DFT-LDA run on monoclinic (P21/c) HfO2 with V on 6.25% of cation sites and N on 3.12% of anion sites, stress-free, one quasi-random Hf30V2O62N2 cell finished: ε_r^S (static, mean) = 18.5, lowest eigenvalue of the clamped static dielectric tensor = 15.5, intermediate principal value of the clamped static dielectric tensor = 19.8, maximum principal static dielectric constant, strain-clamped = 20.2
DFT-LDA run on tetragonal (P42/nmc) Hf0.5Zr0.5O2 with Ce on 25% of the cation sites, stress-free, one quasi-random Hf12Zr12Ce8O64 cell (remark: the same calculation in r2SCAN+rVV10 missed its lab check) finished: ε_r^S (static, mean) = 41.1, lowest eigenvalue of the clamped static dielectric tensor = 25.7, intermediate principal value of the clamped static dielectric tensor = 44.1, maximum principal static dielectric constant, strain-clamped = 53.4
DFT-LDA run on tetragonal (P42/nmc) HfO2 with Y on 6.25% of the cation sites and compensating vacancies on 1.56% of the O sites, clamped to the polar phase's (111) plane at 0% biaxial strain, in its own lowest orientation, one quasi-random Hf30Y2O63 cell (remark: the same calculation in r2SCAN+rVV10 missed its lab check) finished: ε_r^S (static, mean) = 41.5, static permittivity normal to the film at fixed strain, with its fourfold axis at about 55° to the film's normal = 32.6, lowest eigenvalue of the clamped static dielectric tensor = 20.1, intermediate principal value of the clamped static dielectric tensor = 38.1, maximum principal static dielectric constant, strain-clamped = 66.3
DFT (PBEsol) run on Ba-doped rutile TiO2 with 2 Ba replacing Ti and 2 O vacancies per 8 formula units, lowest arrangement found, stress-free, space group Ima2, the ideal rutile cell's axes a ≤ b, single domain at 0 K and fixed strain (remark: the same calculation in r2SCAN+rVV10 missed its lab check; the rutile cell is probably only metastable; the rutile cell is partly reconstructed; functionals give different space groups; undoped rutile TiO2 comes out much too soft) finished: isotropic average of the static dielectric tensor = 17.9, ε_s along a = 16.5, b-axis static k value = 16.5, static dielectric tensor component ε_cc = 20.9
DFT (PBEsol) run on polar orthorhombic (Pca21) HfO2 with Si on 6.25% of the cation sites, (001) film at -3% biaxial strain, one quasi-random Hf30Si2O64 cell (remark: not checked against measurements) finished: ε_r^S (static, mean) = 20.8, static dielectric constant normal to the film at fixed strain = 23.1, mean optical dielectric constant = 5.09, ε_11^S (static, a = long axis) = 18.4, constant-strain static dielectric constant, b-axis component = 20.8, clamped static relative permittivity along the polar axis c = 23.1
r2SCAN+rVV10 run on t-phase HfO2 (space group P42/nmc), clamped to the polar phase's (101) plane at -2% biaxial strain, in its own lowest orientation (remark: this method missed its lab check) finished: ε_r^S (static, mean) = 48.3, static permittivity normal to the film at fixed strain, with its fourfold axis at about 45° to the film's normal = 51.0, lowest eigenvalue of the clamped static dielectric tensor = 16.3, intermediate principal value of the clamped static dielectric tensor = 53.7, maximum principal static dielectric constant, strain-clamped = 75.0
r2SCAN meta-GGA run on monoclinic (P21/c) ZrO2 with Ce on 3.12% of the cation sites, stress-free, one quasi-random Zr31CeO64 cell finished: ε_r^S (static, mean) = 20.5, lowest eigenvalue of the clamped static dielectric tensor = 17.0, intermediate principal value of the clamped static dielectric tensor = 21.4, maximum principal static dielectric constant, strain-clamped = 23.2
DFT (PBEsol) run on polar orthorhombic (Pca21) Hf0.5Zr0.5O2 with Y on 12.5% of the cation sites, Ti on 6.25% of the cation sites and compensating vacancies on 3.12% of the O sites, stress-free, one quasi-random Hf13Zr13Y4Ti2O62 cell (remark: the polar phase is strongly distorted) finished: ε_r^S (static, mean) = 26.2, ε_11^S (static, a = long axis) = 22.3, constant-strain static dielectric constant, b-axis component = 27.3, clamped static relative permittivity along the polar axis c = 28.9